Calculated properties

crystal	space group	case	theory	remark	result
HF2⁻ cleavage of Si-C in Si(OH)3-C6H5(aq), a cluster model of a low-κ film as made or after plasma	-	3 additional explicit water molecules, 1 M etchant, associative mechanism	ωB97M-V/SMD//B3LYP-D4	this method missed its lab check	ΔE_elec of the reactant complex vs. separated reactants -57.9 kJ mol⁻¹; TS1 electronic energy relative to the free reactants (Si-F bond forms) -8.1 kJ mol⁻¹; electronic energy of the adduct intermediate relative to the separated reactants -33.1 kJ mol⁻¹; ΔE(TS2, Si–C cleavage + H transfer) vs. separated reactants 59.9 kJ mol⁻¹; electronic energy of the post-reactive complex measured from the reactants at infinite separation -160.5 kJ mol⁻¹
Ni3Si	Pm-3m	Os migration by the vacancy mechanism, on Ni's site, paired with a vacancy of Ni	optB86b-vdW on r²SCAN geometries	the same calculation in r2SCAN missed its lab check	activation energy for diffusion with a frozen-in vacancy concentration 1.07 eV
S_Si in Ti5Si3(0001) (Si/Ti-terminated, site depth 2.6 Å)	-	-	r²SCAN+rVV10 on rescaled rev-vdW-DF2 geometries	the same calculation in rev-vdW-DF2 missed its lab check on pure metals; the slab may have a lower magnetic state; reference state: not fully relaxed	solute segregation energy (zero at the corresponding site 5.1 Å deep, negative where this site is more stable) 0.00 eV
ZrO2 (polar orthorhombic, No. 29) doped with Ba and W on 6.25% and 6.25% of the cation sites respectively	-	zero pressure, single Zr28Ba2W2O64 SQS realization, uniform (no nucleation or domain walls) switching through the tetragonal phase	HSE06 on r²SCAN+rVV10 geometries	the tetragonal structure is distorted	calculated VBM–CBM gap (at the transition state) 4.17 eV
alpha-aluminum(III) oxide	-	Li replacing Al (LiAl), M_tot = 0 μ_B at q = 0, M_tot = 1 μ_B at q = -1	r²SCAN	the spin is unsure; less sure for a partly filled level; this method missed its lab check	trap level Et − Ev (0/-) 0.04 eV; trap depth Ec − Et (0/-) 7.11 eV
HfZrO4	Pc	Sc on Hf's site next to Sc on Hf's site, polar orthorhombic phase, Hf and Zr in alternate (001) planes, charge -1, spin 1/2, about C1 symmetry, nucleus: O with 1 Sc at 2.06 Å, 1 Zr at 2.11 Å and 1 Hf at 2.16 Å, 2.63 Å from the atom with the most spin	DD-PBE0 on HSE06 geometries	this charge is never the stable one	isotropic ¹⁷O hyperfine constant A_iso -13.2 MHz; ¹⁷O anisotropic HFCC A_aniso (A∥ = A_iso + 2A_aniso) -13.2 MHz; ¹⁷O quadrupole coupling constant 1.68 MHz; net spin within the atom's Voronoi cell 0.077 electrons
Si-N bond breaking in silicon nitride (modeled by the cluster Si(NHSiH3)(NH2)2-NH2) by an aqueous F⁻/NH4⁺ etchant	-	3 more waters included explicitly, 1 mol dm⁻³ etchant with its components already associated, proceeds associatively	ωB97M-V/SMD//B3LYP-D4	this method missed its lab check	ΔE_elec of the reactant complex vs. separated reactants -37.1 kJ mol⁻¹; TS1 electronic energy relative to the free reactants (Si-F bond forms) -20.9 kJ mol⁻¹; electronic energy of the adduct intermediate relative to the separated reactants -87.7 kJ mol⁻¹; relative electronic energy of TS2 (Si-N scission, separated reactants as zero) -49.0 kJ mol⁻¹; electronic energy of the post-reactive complex measured from the reactants at infinite separation -124.0 kJ mol⁻¹
Co diffusion along the Σ17 (410)[001] symmetric tilt grain boundary in fcc Cu	-	-	GGA-PBEsol	the same calculation in r2SCAN missed its lab check; may depend on the cell's width	Co interstitial/interstitialcy migration energy, [1-40] direction 1.39 eV